First-principles data

We ran r2SCAN-D4//ωB97X-D3(BJ) on gaseous FeO(OH)2 (name: dihydroxooxoiron) (remark: not checked against measurements; a ground state's spin is unsure) and found that its IP_ad is 9.74 eV.

When an O atom (bonded to 3 In and 1 Zn at 2.00 to 2.19 Å) in amorphous In-Ga-Zn oxide (In:Ga:Zn = 2:1:3) (defect-free, quenched sample 1) is calculated with HSE06 on r2SCAN geometries (remark: such values missed their lab check; a learned potential made the glass), the C_Q(¹⁷O) is 1.98 MHz.

When RuCp2 adsorbed on bare Mo(110) (non-dissociative adsorption, θ = 0.89 nm⁻²) is calculated with RPA@PBEsol//r2SCAN+rVV10 (remark: not checked against measurements; partly dissociated, with a bond stretched by over 18%), the ΔE_ads (negative means binding) is -3.02 eV.

When SiMe4 adsorbed on α-cristobalite SiO2(101) with 2.4 OSiMe3 and 2.4 OH per nm² (non-dissociative adsorption, θ = 0.61 nm⁻²) is calculated with r2SCAN+rVV10 (remark: not checked against measurements; distant slab atoms move, so it may depend on the cell's size; one of several forms of this termination), the ΔE_ads (negative means binding) is -0.35 eV.